Computed values

A neutral vacancy on the Si sublattice (site 1 of 3) in TiSi5C6 (R3, rhombohedral) (simulation box of 48 atoms) was studied in DFT (r2SCAN), where its total magnetization of the cell equals 2 μ_B and its largest on-site spin moment equals 0.466 μ_B.
Within hybrid DFT (HSE06), a neutral vacancy on the O sublattice (site 4 of 7) in ThTa2O7 (P-1, triclinic) (simulation box of 40 atoms) is found to have a theoretical HOMO-LUMO energy gap ΔEHL of 0.000 eV.
A neutral V-on-W antisite in V3W (P4/mmm) (32-atom cell) was studied in r2SCAN+SOC, where its electronic density of states near the Fermi level (within about 0.4 eV) equals 1.332 states/eV per atom.
Within DFT (PBEsol), a substitutional Bi impurity at the Sn site (4-fold site) in CaSn2S4 (Ama2, orthorhombic) (Bi doping level: 25%) is found to have a theoretical HOMO-LUMO energy gap ΔEHL of 0.000 eV.
Within BLYP, a (110) film of RhPdZnGa (about 8 Å thick) (remark: doubtful) is found to have an electronic density of states near the Fermi level (within about 0.2 eV) of 0.383 states/eV per atom.
Within SevenNet-l3i5 (machine-learned potential), a KAuSe(0 1 0) slab (Cmcm, orthorhombic) (4.1 Å thick film) is found to have a surface energy per unit area of 0.17 J/m^2.
Sc6Fe3Zn3BC2 (C2/m, monoclinic) was studied in GAM (remark: doubtful: it includes the strain energy of another functional's geometry), where its ΔEf equals 0.08 eV per atom.
Within DFT (PBEsol), an In5N4P(11-20) slab (R3m, rhombohedral) (5.4 Å thick film) is found to have a theoretical bandgap of 0.44 eV.